Computed values

gas-phase dissociative electron attachment e⁻ + In(allyl)Me → InMe⁻ + allyl by CCSD(T)//ωB97X-D3(BJ) (remark: not checked against measurements) → thermodynamic threshold energy at 0 K 0.35 eV
the gas-phase dissociative ionization e⁻ + HCOOMe → CH3OCO + H⁺ + 2 e⁻, parent molecule: methyl formate by ωB97M-V//ωB97X-D3(BJ) → thermodynamic threshold energy at 0 K 17.67 eV
gas-phase dissociative electron attachment e⁻ + TaCl4(NHMe) → TaCl4 + NHMe⁻ by r²SCAN-D4//ωB97X-D3(BJ) (remark: not checked against measurements) → thermodynamic threshold energy at 0 K 3.11 eV
electron-induced loss of a singly charged chlorine cation from gas-phase RhCl2(OH) leaving neutral RhCl(OH) and 2 free electrons by B2GP-PLYP-D3(BJ)//ωB97X-D3(BJ) (remark: not checked against measurements; a ground state's spin is unsure) → thermodynamic threshold energy at 0 K 15.33 eV
electron-induced loss of a singly charged fluorine cation from gas-phase SiHF2 leaving neutral SiHF and 2 free electrons by r²SCAN-D4//ωB97X-D3(BJ) (remark: not checked against measurements) → thermodynamic threshold energy at 0 K 23.02 eV
gas-phase dissociative ionization e⁻ + HfI(NMe2) → Hf(NMe2) + I⁺ + 2 e⁻ by B2GP-PLYP-D3(BJ)//ωB97X-D3(BJ) (remark: not checked against measurements; includes a large, rough spin-orbit shift) → thermodynamic threshold energy at 0 K 14.11 eV
gas-phase ion-pair formation e⁻ + GaH2(OiPr) → GaH2⁻ + OiPr⁺ (rearranged) + e⁻ by CCSD(T)//ωB97X-D3(BJ) (remark: not checked against measurements) → thermodynamic threshold energy at 0 K 8.70 eV
dissociative electron attachment to gas-phase W(C6H6)(CO)3 producing W(CO)3⁻ and C6H6 by PBE0-D3(BJ)//ωB97X-D3(BJ) (remark: not checked against measurements) → thermodynamic threshold energy at 0 K 1.47 eV
gas-phase dissociative electron attachment e⁻ + Co(allyl) → Co⁻ + allyl by PBE0-D3(BJ)//ωB97X-D3(BJ) (remark: not checked against measurements) → thermodynamic threshold energy at 0 K 0.86 eV
dissociative electron attachment to gas-phase SnCl(OH)2 producing SnCl(OH)⁻ and OH by B2GP-PLYP-D3(BJ)//ωB97X-D3(BJ) (remark: not checked against measurements) → thermodynamic threshold energy at 0 K 0.67 eV
the gas-phase dissociative ionization e⁻ + Hf(EtCp)(NMe2)2 → Hf(EtCp)(NMe2)⁺ (rearranged) + NMe2 + 2 e⁻ by B2GP-PLYP-D3(BJ)//ωB97X-D3(BJ) (remark: not checked against measurements) → thermodynamic threshold energy at 0 K 9.14 eV
the gas-phase dissociative ionization e⁻ + SnF4(thf) → SnF3(thf)⁺ + F + 2 e⁻, thf: tetrahydrofuran by B2GP-PLYP-D3(BJ)//ωB97X-D3(BJ) (remark: not checked against measurements) → thermodynamic threshold energy at 0 K 12.12 eV
gas-phase dissociative ionization e⁻ + n-C3F7OCF=CF2 → CF3CFCF2OCFCF2 + F⁺ + 2 e⁻, parent molecule: perfluoro(propyl vinyl ether) by r²SCAN-D4//ωB97X-D3(BJ) → thermodynamic threshold energy at 0 K 22.35 eV
the gas-phase ion-pair formation e⁻ + nPrCOOH → CH3CH2CHC(O)OH⁺ (rearranged) + H⁻ + e⁻, parent molecule: butyric acid by CCSD(T)//ωB97X-D3(BJ) (remark: not checked against measurements) → thermodynamic threshold energy at 0 K 9.98 eV
gas-phase ion-pair formation e⁻ + nBuOH → nPr⁺ (rearranged) + CH2OH⁻ + e⁻, parent molecule: 1-butanol by B2GP-PLYP-D3(BJ)//ωB97X-D3(BJ) (remark: not checked against measurements) → thermodynamic threshold energy at 0 K 11.03 eV
gas-phase dissociative electron attachment e⁻ + ZrCpBr2 → ZrCpBr⁻ + Br by B2GP-PLYP-D3(BJ)//ωB97X-D3(BJ) (remark: not checked against measurements; a ground state's spin is unsure) → thermodynamic threshold energy at 0 K 3.77 eV
gas-phase ion-pair formation e⁻ + ZnMe(NCO) → Zn(NCO)⁻ + CH3⁺ + e⁻ by ωB97M-V//ωB97X-D3(BJ) (remark: not checked against measurements) → thermodynamic threshold energy at 0 K 10.83 eV
reaction ClNO2(g) + e⁻ → ClNO⁺(g, loosely bound complex) + O(g) + 2e⁻ by ωB97M-V//ωB97X-D3(BJ) (remark: not checked against measurements) → thermodynamic threshold energy at 0 K 13.55 eV
gas-phase ion-pair formation e⁻ + GeCl(OMe) → GeCl⁺ + OCH3⁻ + e⁻ by PBE0-D3(BJ)//ωB97X-D3(BJ) (remark: not checked against measurements) → thermodynamic threshold energy at 0 K 9.79 eV
gas-phase dissociative electron attachment e⁻ + nBuSH → nBu + SH⁻, parent molecule: 1-butanethiol by PBE0-D3(BJ)//ωB97X-D3(BJ) (remark: not checked against measurements) → thermodynamic threshold energy at 0 K 0.89 eV
electron-impact cracking of MoO(NH2) gas to MoO⁺ + NH2 + 2e⁻ by PBE0-D3(BJ)//ωB97X-D3(BJ) (remark: not checked against measurements; a ground state's spin is unsure) → thermodynamic threshold energy at 0 K 11.54 eV
dissociative electron attachment to gas-phase Al(SiH3)2 forming SiH3⁻ and Al(SiH3) by CCSD(T)//ωB97X-D3(BJ) (remark: not checked against measurements) → thermodynamic threshold energy at 0 K 0.25 eV
gas-phase ion-pair formation e⁻ + InMe2Cl → InMeCl⁺ + CH3⁻ + e⁻ by B2GP-PLYP-D3(BJ)//ωB97X-D3(BJ) (remark: not checked against measurements) → thermodynamic threshold energy at 0 K 9.56 eV
gas-phase dissociative electron attachment e⁻ + SnMe2(OMe)2 → SnMe(OMe)2 + CH3⁻ by B2GP-PLYP-D3(BJ)//ωB97X-D3(BJ) (remark: not checked against measurements) → thermodynamic threshold energy at 0 K 2.88 eV